With harmonic transition-state theory on optB88-vdW//rev-vdW-DF2, we obtain for CCCHCCHO* dissociation to CCCHCCO* + H* at the (111) surface of copper (remark: the same calculation in rev-vdW-DF2 missed its lab check on barriers) a log10 of the forward rate constant in s⁻¹ at 200 °C of 3.0, a log10 of the forward rate constant in s⁻¹ at 300 °C of 4.9, a log10 of the forward rate constant in s⁻¹ at 400 °C of 6.3 and a log10 of the reverse rate constant in s⁻¹ at 300 °C, per site at unit coverages of 8.1. Calculations on the decomposition of chemisorbed or physisorbed HCHO to surface-bound HCO and H on Co/Si-terminated CoSi(100) with harmonic transition-state theory on rev-vdW-DF2 (remark: this method missed its lab check on barriers) yield a log10 of the forward rate constant in s⁻¹ at 200 °C of 9.5, a log10 of the forward rate constant in s⁻¹ at 300 °C of 10.1, a log10 of the forward rate constant in s⁻¹ at 400 °C of 10.6, a log10 of the reverse rate constant in s⁻¹ at 300 °C, per site at unit coverages of 10.6 and a log10 of the reactive uptake coefficient per gas-surface collision at T = 300 °C of 0.0. Calculations on SiHF3* dissociation to SiF3* + H* over the hexagonal MoSi2(10-11) surface with Si termination with harmonic transition-state theory on RPBE//rev-vdW-DF2 (remark: the saddle is mainly another motion than the bond's breaking) yield a log10 of the forward rate constant in s⁻¹ at 200 °C of 4.2, a log10 of the forward rate constant in s⁻¹ at 300 °C of 5.5, a log10 of the forward rate constant in s⁻¹ at 400 °C of 6.4, a log10 of the reverse rate constant in s⁻¹ at 300 °C, per site at unit coverages of 3.5 and a log10 of the reactive uptake coefficient per gas-surface collision at T = 300 °C of -10.6. With harmonic transition-state theory on r2SCAN+rVV10//rev-vdW-DF2, we obtain for the reaction Ti(CH3)Cl3* + Si* → Ti(CH3)Cl2* + SiCl* on Si-terminated C54-TiSi2(111) (remark: the same calculation in rev-vdW-DF2 missed its lab check on barriers; the surface itself rearranges; the barrier may be too low, as DFT didn't follow the whole path) a log10 of the forward rate constant in site⁻¹ s⁻¹ at 200 °C and unit coverages of 6.8, a log10 of the forward rate constant in site⁻¹ s⁻¹ at 300 °C and unit coverages of 7.8 and a log10 of the forward rate constant in site⁻¹ s⁻¹ at 400 °C and unit coverages of 8.4. Calculations on surface decomposition of RuF4* to RuF3* + F* on the Al termination of RuAl(100) with harmonic transition-state theory on r2SCAN+rVV10//rev-vdW-DF2 (remark: the same calculation in rev-vdW-DF2 missed its lab check on barriers; further bonds break past the saddle) yield a log10 of the forward rate constant in s⁻¹ at 200 °C of 5.8, a log10 of the forward rate constant in s⁻¹ at 300 °C of 7.2, a log10 of the forward rate constant in s⁻¹ at 400 °C of 8.1 and a log10 of the reverse rate constant in s⁻¹ at 300 °C, per site at unit coverages of 11.4. Calculations on the dissociation of HfCl4* into HfCl3* and Cl* on the Si-terminated HfSi(210) surface (lattice parameters b < c < a) with harmonic transition-state theory on optB88-vdW//rev-vdW-DF2 (remark: the same calculation in rev-vdW-DF2 missed its lab check on barriers) yield a log10 of the forward rate constant in s⁻¹ at 200 °C of 8.7, a log10 of the forward rate constant in s⁻¹ at 300 °C of 9.4, a log10 of the forward rate constant in s⁻¹ at 400 °C of 9.8, a log10 of the reverse rate constant in s⁻¹ at 300 °C, per site at unit coverages of 8.8 and a log10 of the reactive uptake coefficient per gas-surface collision at T = 300 °C of 0.0. With harmonic transition-state theory on rev-vdW-DF2, we obtain for the decomposition of surface-bound Mo((CH3)3CN)(N(CH3)2) to adsorbed Mo(N(CH3)2) and (CH3)3CN fragments on the molybdenum (321) surface (remark: this method missed its lab check on barriers; a ligand is bound by another atom than usual) a log10 of the forward rate constant in s⁻¹ at 200 °C of 6.0, a log10 of the forward rate constant in s⁻¹ at 300 °C of 7.3 and a log10 of the forward rate constant in s⁻¹ at 400 °C of 8.2. Calculations on the elementary step CH3CH* + * → CH3* + CH* on Ru(0001) with harmonic transition-state theory on r2SCAN+rVV10//rev-vdW-DF2 (remark: the same calculation in rev-vdW-DF2 missed its lab check on barriers) yield a log10 of the forward rate constant in s⁻¹ at 200 °C of 3.2, a log10 of the forward rate constant in s⁻¹ at 300 °C of 4.9, a log10 of the forward rate constant in s⁻¹ at 400 °C of 6.1 and a log10 of the reverse rate constant in s⁻¹ at 300 °C, per site at unit coverages of -0.9. With harmonic transition-state theory on optB88-vdW//rev-vdW-DF2, we obtain for surface decomposition of SiHCl* to SiH* + Cl* on the Si termination of NbSi2(10-12) (remark: the same calculation in rev-vdW-DF2 missed its lab check on barriers; the saddle is mainly another motion than the bond's breaking) a log10 of the forward rate constant in s⁻¹ at 200 °C of 9.1, a log10 of the forward rate constant in s⁻¹ at 300 °C of 9.7, a log10 of the forward rate constant in s⁻¹ at 400 °C of 10.2 and a log10 of the reverse rate constant in s⁻¹ at 300 °C, per site at unit coverages of 5.5. With harmonic transition-state theory on r2SCAN+rVV10//rev-vdW-DF2, we obtain for Mo(NH2)Br3* → Mo(HBr)(NH)Br2* on the Mo/N-terminated β-Mo2N(001) surface (remark: the same calculation in rev-vdW-DF2 missed its lab check on barriers; may include the slab's own magnetism) a log10 of the forward rate constant in s⁻¹ at 200 °C of -20.4, a log10 of the forward rate constant in s⁻¹ at 300 °C of -14.3 and a log10 of the forward rate constant in s⁻¹ at 400 °C of -10.1. With harmonic transition-state theory on r2SCAN+rVV10//rev-vdW-DF2, we obtain for the elementary step CCH2CHC* + O* → CCHCHC* + OH* on Rh(211) (remark: the same calculation in rev-vdW-DF2 missed its lab check on barriers; the slab's lower magnetic state isn't used) a log10 of the forward rate constant in site⁻¹ s⁻¹ at 200 °C and unit coverages of 4.3, a log10 of the forward rate constant in site⁻¹ s⁻¹ at 300 °C and unit coverages of 5.9, a log10 of the forward rate constant in site⁻¹ s⁻¹ at 400 °C and unit coverages of 6.9 and a log10 of the reverse rate constant in s⁻¹ at 300 °C, per site at unit coverages of 0.8. With harmonic transition-state theory on RPBE//rev-vdW-DF2, we obtain for SiClOCH(CH2N(CH3)2)(CH3)* → dmap* + SiCl* on Ni-terminated δ-Ni2Si(100) (b < a < c) (dmap: 1-dimethylamino-2-propoxide) (remark: the barrier may be far too high, as the path may not begin at the reactant's lowest pose) a log10 of the forward rate constant in s⁻¹ at 200 °C of -1.8, a log10 of the forward rate constant in s⁻¹ at 300 °C of 0.7, a log10 of the forward rate constant in s⁻¹ at 400 °C of 2.4 and a log10 of the reverse rate constant in s⁻¹ at 300 °C, per site at unit coverages of 3.3. With harmonic transition-state theory on optB88-vdW//rev-vdW-DF2, we obtain for SiF(CH3)3* dissociation to Si(CH3)3* + F* at the (111) surface of iridium (remark: the same calculation in rev-vdW-DF2 missed its lab check on barriers) a log10 of the forward rate constant in s⁻¹ at 200 °C of -1.2, a log10 of the forward rate constant in s⁻¹ at 300 °C of 1.1, a log10 of the forward rate constant in s⁻¹ at 400 °C of 2.7, a log10 of the reverse rate constant in s⁻¹ at 300 °C, per site at unit coverages of 8.5 and a log10 of the reactive uptake coefficient per gas-surface collision at T = 300 °C of -9.6. With harmonic transition-state theory on RPBE//rev-vdW-DF2, we obtain for the Al(C2H5)2 + ScI3 → Al(C2H5)2I + ScI2 reaction with all species adsorbed on Al/Sc-terminated Al3Sc(111) (remark: a lower path, on which other bonds change too, may exist) a log10 of the forward rate constant in site⁻¹ s⁻¹ at 200 °C and unit coverages of -1.4, a log10 of the forward rate constant in site⁻¹ s⁻¹ at 300 °C and unit coverages of 0.9 and a log10 of the forward rate constant in site⁻¹ s⁻¹ at 400 °C and unit coverages of 2.6. With harmonic transition-state theory on rev-vdW-DF2, we obtain for CHNHCHC* dissociation to CCHNHC* + H* at the (111) surface of nickel (remark: this method missed its lab check on barriers) a log10 of the forward rate constant in s⁻¹ at 200 °C of 10.0, a log10 of the forward rate constant in s⁻¹ at 300 °C of 10.6, a log10 of the forward rate constant in s⁻¹ at 400 °C of 11.0 and a log10 of the reverse rate constant in s⁻¹ at 300 °C, per site at unit coverages of 7.0. With harmonic transition-state theory on optB88-vdW//rev-vdW-DF2, we obtain for the Ir(CH2CHCH2)(CO)* → Ir(CO)* + CH2CHCH2* step on the Si-terminated IrSi(011) surface, indexed with b < a < c (remark: the same calculation in rev-vdW-DF2 missed its lab check on barriers) a log10 of the forward rate constant in s⁻¹ at 200 °C of 8.8, a log10 of the forward rate constant in s⁻¹ at 300 °C of 9.5, a log10 of the forward rate constant in s⁻¹ at 400 °C of 10.0 and a log10 of the reverse rate constant in s⁻¹ at 300 °C, per site at unit coverages of 9.7. With harmonic transition-state theory on RPBE//rev-vdW-DF2, we obtain for SiClOH(a) → OH(a) + SiCl(a) at the Si-terminated Mo3Si(110) surface a log10 of the forward rate constant in s⁻¹ at 200 °C of 9.5, a log10 of the forward rate constant in s⁻¹ at 300 °C of 10.1, a log10 of the forward rate constant in s⁻¹ at 400 °C of 10.6 and a log10 of the reverse rate constant in s⁻¹ at 300 °C, per site at unit coverages of 9.4. Calculations on the reaction Al(acac)Cl2* → AlCl2* + acac* on Al/Rh-terminated RhAl(110) (acac: acetylacetonate) with harmonic transition-state theory on rev-vdW-DF2 (remark: this method missed its lab check on barriers; DFT didn't follow the whole path) yield a log10 of the forward rate constant in s⁻¹ at 200 °C of 1.2, a log10 of the forward rate constant in s⁻¹ at 300 °C of 3.8, a log10 of the forward rate constant in s⁻¹ at 400 °C of 5.6, a log10 of the reverse rate constant in s⁻¹ at 300 °C, per site at unit coverages of 8.1 and a log10 of the reactive uptake coefficient per gas-surface collision at T = 300 °C of -2.3. With harmonic transition-state theory on optB88-vdW//rev-vdW-DF2, we obtain for AlHCl2* dissociation to AlCl2* + H* at the (110) surface of tungsten (remark: the same calculation in rev-vdW-DF2 missed its lab check on barriers) a log10 of the forward rate constant in s⁻¹ at 200 °C of 11.3, a log10 of the forward rate constant in s⁻¹ at 300 °C of 11.6, a log10 of the forward rate constant in s⁻¹ at 400 °C of 11.9 and a log10 of the reactive uptake coefficient per gas-surface collision at T = 300 °C of 0.0. Calculations on the dissociation of cyclo[C(CH3)(SiI2)CHCHCHCH]* into cyclo[C(CH3)(SiI)CHCHCHCH]* and I* on the Si-terminated PtSi(011) surface (axes b < a < c) with harmonic transition-state theory on RPBE//rev-vdW-DF2 (remark: the saddle has no imaginary mode on a rigid slab) yield a log10 of the forward rate constant in s⁻¹ at 200 °C of 9.0, a log10 of the forward rate constant in s⁻¹ at 300 °C of 9.7, a log10 of the forward rate constant in s⁻¹ at 400 °C of 10.1 and a log10 of the reverse rate constant in s⁻¹ at 300 °C, per site at unit coverages of 6.3. Calculations on the reaction SiClN(C(CH3)(NCH3))(CH3)* → Me-amd* + SiCl* on Si-terminated NiSi2(111) (Me-amd: N,N'-dimethylacetamidinate) with harmonic transition-state theory on RPBE//rev-vdW-DF2 yield a log10 of the forward rate constant in s⁻¹ at 200 °C of 4.2, a log10 of the forward rate constant in s⁻¹ at 300 °C of 5.8, a log10 of the forward rate constant in s⁻¹ at 400 °C of 6.9 and a log10 of the reverse rate constant in s⁻¹ at 300 °C, per site at unit coverages of 4.6. Calculations on loss of hydrogen to the surface, cyclo[C(CH2CH3)(SiH2)CHCHCHCH]* → cyclo[C(CH2CH3)(SiH)CHCHCHCH]* + H*, on Ru/Si-terminated CsCl-type RuSi(110) with harmonic transition-state theory on r2SCAN+rVV10//rev-vdW-DF2 (remark: the same calculation in rev-vdW-DF2 missed its lab check on barriers) yield a log10 of the forward rate constant in s⁻¹ at 200 °C of 7.8, a log10 of the forward rate constant in s⁻¹ at 300 °C of 8.8, a log10 of the forward rate constant in s⁻¹ at 400 °C of 9.5 and a log10 of the reverse rate constant in s⁻¹ at 300 °C, per site at unit coverages of 9.8. With harmonic transition-state theory on r2SCAN+rVV10//rev-vdW-DF2, we obtain for the reaction WOI3* → WI3* + O* on Si-terminated tetragonal WSi2(112) (remark: the same calculation in rev-vdW-DF2 missed its lab check on barriers; the surface itself rearranges; the saddle has no imaginary mode on a rigid slab) a log10 of the forward rate constant in s⁻¹ at 200 °C of 10.3, a log10 of the forward rate constant in s⁻¹ at 300 °C of 10.7, a log10 of the forward rate constant in s⁻¹ at 400 °C of 11.0 and a log10 of the reverse rate constant in s⁻¹ at 300 °C, per site at unit coverages of 1.4. With harmonic transition-state theory on RPBE//rev-vdW-DF2, we obtain for the decomposition of chemisorbed or physisorbed CHCHCC to surface-bound CCHCC and H on Al/Co-terminated CoAl(110) a log10 of the forward rate constant in s⁻¹ at 200 °C of 8.2, a log10 of the forward rate constant in s⁻¹ at 300 °C of 9.1, a log10 of the forward rate constant in s⁻¹ at 400 °C of 9.8 and a log10 of the reverse rate constant in s⁻¹ at 300 °C, per site at unit coverages of 6.8. Calculations on surface decomposition of CH3CH2CH* to CH3CH2C* + H* on the Al termination of Al3Ti(110) with harmonic transition-state theory on r2SCAN+rVV10//rev-vdW-DF2 (remark: the same calculation in rev-vdW-DF2 missed its lab check on barriers) yield a log10 of the forward rate constant in s⁻¹ at 200 °C of 8.7, a log10 of the forward rate constant in s⁻¹ at 300 °C of 9.5, a log10 of the forward rate constant in s⁻¹ at 400 °C of 10.1 and a log10 of the reverse rate constant in s⁻¹ at 300 °C, per site at unit coverages of 10.7. With harmonic transition-state theory on RPBE//rev-vdW-DF2, we obtain for the decomposition of chemisorbed or physisorbed AlH(CH3)Cl to surface-bound AlH(CH3) and Cl on Al/Ir-terminated IrAl(110) (remark: a bond is so stretched that an adsorbate may be little more than its pieces) a log10 of the forward rate constant in s⁻¹ at 200 °C of 9.2, a log10 of the forward rate constant in s⁻¹ at 300 °C of 9.8, a log10 of the forward rate constant in s⁻¹ at 400 °C of 10.2 and a log10 of the reverse rate constant in s⁻¹ at 300 °C, per site at unit coverages of 11.5. Calculations on the elementary step SiClOC(CH3)(CHC(CH3)(O))* → acac* + SiCl* over the Co/Si-terminated CoSi2(110) slab (acac: acetylacetonate) with harmonic transition-state theory on optB88-vdW//rev-vdW-DF2 (remark: the same calculation in rev-vdW-DF2 missed its lab check on barriers) yield a log10 of the forward rate constant in s⁻¹ at 200 °C of 4.6, a log10 of the forward rate constant in s⁻¹ at 300 °C of 6.0, a log10 of the forward rate constant in s⁻¹ at 400 °C of 7.1 and a log10 of the reverse rate constant in s⁻¹ at 300 °C, per site at unit coverages of 5.2. With harmonic transition-state theory on r2SCAN+rVV10//rev-vdW-DF2, we obtain for the reaction CNH* → CN* + H* on Si-terminated ZrSi2(021) (axes c < a < b) (remark: the same calculation in rev-vdW-DF2 missed its lab check on barriers) a log10 of the forward rate constant in s⁻¹ at 200 °C of 7.6, a log10 of the forward rate constant in s⁻¹ at 300 °C of 8.7, a log10 of the forward rate constant in s⁻¹ at 400 °C of 9.5 and a log10 of the reverse rate constant in s⁻¹ at 300 °C, per site at unit coverages of 1.9. With harmonic transition-state theory on optB88-vdW//rev-vdW-DF2, we obtain for BHCl* dissociation to BCl* + H* at the (0001) surface of cobalt (remark: the same calculation in rev-vdW-DF2 missed its lab check on barriers) a log10 of the forward rate constant in s⁻¹ at 200 °C of 13.0, a log10 of the forward rate constant in s⁻¹ at 300 °C of 13.1, a log10 of the forward rate constant in s⁻¹ at 400 °C of 13.1 and a log10 of the reverse rate constant in s⁻¹ at 300 °C, per site at unit coverages of 10.9. Calculations on the reaction Al(dmap)Cl2* → Al(dmap)Cl* + Cl* on Al/Ni-terminated NiAl(110) (dmap: 1-dimethylamino-2-propoxide) with harmonic transition-state theory on rev-vdW-DF2 (remark: this method missed its lab check on barriers; an adsorbate has partly split; the saddle has no imaginary mode on a rigid slab) yield a log10 of the forward rate constant in s⁻¹ at 200 °C of 11.2, a log10 of the forward rate constant in s⁻¹ at 300 °C of 11.6 and a log10 of the forward rate constant in s⁻¹ at 400 °C of 11.9. Calculations on Ta(NH2)(HF)F4* → Ta(NH2)F4* + HF* on the N-terminated ε-TaN(10-11) surface with harmonic transition-state theory on rev-vdW-DF2 (remark: this method missed its lab check on barriers; the barrier may be far too high, as the path may not begin at the reactant's lowest pose; no saddle, as the path falls straight to the products; a reactant or product has no intact minimum) yield a log10 of the forward rate constant in s⁻¹ at 200 °C of 3.9, a log10 of the forward rate constant in s⁻¹ at 300 °C of 5.7 and a log10 of the forward rate constant in s⁻¹ at 400 °C of 6.9. Calculations on the reaction NH3* → NH2* + H* on Al-terminated γ-TiAl(110) with harmonic transition-state theory on optB88-vdW//rev-vdW-DF2 (remark: the same calculation in rev-vdW-DF2 missed its lab check on barriers) yield a log10 of the forward rate constant in s⁻¹ at 200 °C of 4.5, a log10 of the forward rate constant in s⁻¹ at 300 °C of 5.8, a log10 of the forward rate constant in s⁻¹ at 400 °C of 6.7, a log10 of the reverse rate constant in s⁻¹ at 300 °C, per site at unit coverages of -0.4 and a log10 of the reactive uptake coefficient per gas-surface collision at T = 300 °C of -2.3.